DFT results

[r2SCAN+rVV10] MgZrAs2Se6 (#146): magnetization M = 0.00 Bohr magnetons per atom
[r2SCAN+rVV10] Hf3Se4 (#58): heat of formation = -1.39 eV/atom
[DFT-r2SCAN] CoPtSi (Pnma): mean atomic volume = 12.8 A^3/atom
[r2SCAN+rVV10] LiHg2GaS4 (I-4), (114) surface: surface formation energy = 0.59 J/m²
[DFT-r2SCAN] Ti7Ge (#40): calculated bandgap = 0.00 eV
[r2SCAN+U] FePtInO5 (#1): maximum on-site magnetic moment = 3.98 μ_B, magnetization = 0.00 T, energy change from FM to the most stable non-FM ordering = -120 meV per magnetic atom
[DFT-r2SCAN] AuInHfO5 (#19): calculated bandgap = 2.44 eV
[DFT-r2SCAN] Ga2O3 (P63mc): density ρ = 6.11 g/cm3, cohesive energy = 4.90 eV/atom [experimental value: Ga2O3 (C2/m): cohesive energy 4.94 eV per atom (heats of formation); Ga2O3 (α (corundum), R-3c): density 6.4762 g/cm³ (297 K, X-ray density)]